Computed values

When an O atom (bonded to 2 Si at 1.65 to 1.66 Å with an angle of 142°; 3.0 Å from the defect's centre; 0.1 Å into the Si from the Si/SiO2 interface at the channel's upper face) at interstitial H (charge 0; spin moment 1 μB; 1.3 Å into the amorphous SiO2 from the Si/SiO2 interface at the channel's upper face) in a stack of (001) silicon with ZrO2 over an interlayer of SiO2 is calculated with PBEsol ΔSCF on HSE06 geometries (remark: atoms' shifts narrowly missed their lab check; one small model of the interface; the mean of any spin-split line; includes this model's interface dipole), the O 1s XPS peak shift on the binding-energy scale, measured from the mean position inside the defect-free amorphous SiO2 covering the top of the channel is -1.00 eV. We ran PBEsol ΔSCF on r²SCAN+rVV10 geometries on an O atom (bonded to H and C, and to La of the surface; donating an H bond to O) of intact adsorbed MeOH on pristine hexagonal La2O3(0001) (coverage 0.83 × 10¹⁴ cm⁻²) (remark: its lab check passed, but had no case like this; the substrate's O line converged slowly; at best metastable, as a reacted form is lower; a little less sure, as it converged slowly) and found that its O 1s binding energy shift relative to the substrate peak is 3.67 eV. When an O atom (neighbours Ga at 1.91 Å (which has 4 O), Zn at 1.97 Å (4 O), Zn at 2.09 Å (4 O), Zn at 2.21 Å (4 O)) in amorphous ternary oxide containing gallium and zinc in a mole ratio of 1 to 2 (quenched, defect-free, sample ID 5) is calculated with r²SCAN ΔSCF (remark: not checked against measurements; a learned potential made the glass), the O 1s core-level shift (CLS) from the mean O binding energy in the pristine film is -0.10 eV. When Pd on the Ti site (Pd_Ti) in tetragonal strontium titanate (I4/mcm) (charge 0, atom: O with 1 Ti at 1.94 Å, 1 Pd at 1.98 Å and 4 Sr at 2.65 to 2.86 Å, 2.0 Å from the defect) is calculated with HSE06 ΔSCF on r²SCAN geometries (remark: such values missed their lab check), the O 1s core-level shift relative to the same site in the perfect crystal is 0.27 eV and the O 1s core-level shift with respect to the site-averaged pristine bulk value is 0.26 eV. We ran PBEsol ΔSCF on HSE06 geometries on an O atom (bonded to 3 Al at 1.79 to 1.94 Å; 2.8 Å from the defect's centre; 4.5 Å into the amorphous Al2O3 from the interface) at an O vacancy with added N (charge -1; 2.6 Å into the amorphous Al2O3 from the interface) in a stack of a-Al2O3 on a-InGaZnO4 (remark: atoms' shifts narrowly missed their lab check; one small model of the interface; includes a wider rearrangement of the stack) and found that its ΔBE (O 1s, same atom, with defect minus without) is 0.06 eV, its O 1s chemical shift due to initial-state effects, relative to the same atom in the defect-free system is 0.11 eV and its final-state contribution to the O 1s core-level shift relative to the same atom without the defect is -0.05 eV. We ran r²SCAN ΔSCF on HSE06 geometries on an O atom (bonded to 3 Al at 1.73 to 1.86 Å; 2.4 Å from the defect's centre; 3.4 Å into the amorphous Al2O3 from the interface at the N face (000-1) of GaN) at interstitial H (charge -1; 5.2 Å into the amorphous Al2O3 from the interface at the Ga face (0001) of GaN) in a stack of Al2O3-covered GaN(0001) (remark: atoms' shifts narrowly missed their lab check; one small model of the interface; the glass has partly ordered; atoms move off their sites) and found that its O 1s CLS vs. mean BE inside defect-free a-Al2O3 is -1.86 eV. We ran HSE06 ΔSCF on r²SCAN geometries on the O atom (of those within 4 Å) whose 1s level changes most at an O vacancy (charge +2) in a-In–Ga–Zn–O with cation ratio In:Ga:Zn = 10:1:1 (remark: not checked against measurements; a learned potential made the glass; without the cell's charged background, about 0.2 eV higher per unit of positive charge; some sites aren't minima in HSE06; some sites include a lasting rearrangement of the glass) and found that its O 1s core-level shift (CLS) averaged over 33 sites and referenced to the mean O binding energy in the defect-free film is 0.29 eV, its lowest O 1s core-level shift among 33 sites, relative to the mean O 1s binding energy of the defect-free film is -1.12 eV, its O 1s chemical shift with respect to the average O 1s binding energy in the defect-free film, highest of 33 sites is 1.19 eV, its mean O 1s core-level binding-energy shift over the 3 sites bonded to 2 In, 1 Ga and 1 Zn (relative to the O mean in the defect-free film) is 0.44 eV, its O 1s XPS binding-energy shift from the element's average in the defect-free film (mean over the 6 sites 3-fold coordinated by In) is 0.11 eV and its ΔEB(O 1s) averaged over the 8 sites with a first coordination shell of 3 In and 1 Zn, measured from the mean O value in the film without defects is 0.36 eV. When an O atom (neighbours Ga at 1.81 Å (which has 4 O), Ga at 1.86 Å (4 O), In at 2.25 Å (4 O); 2.67 Å from the defect) at an O vacancy holding one H (charge -1; as H on metal; the missing O was bonded to 1 In, 1 Ga and 1 Zn; nearest metals Zn at 1.7 Å, Ga at 1.9 Å, In at 2.6 Å, Ga at 3.0 Å and Ga at 3.4 Å) in a-In–Ga–Zn–O with cation ratio In:Ga:Zn = 1:2:1 is calculated with r²SCAN ΔSCF (remark: not checked against measurements; a learned potential made the glass; it may ionize in a larger cell; metals trap two of the electrons, and in HSE06 such forms are almost never as stable as charge +1; without the cell's charged background, about 0.2 eV higher per unit of positive charge), the O 1s core-level shift (CLS) from the mean O binding energy in the pristine film is -0.14 eV.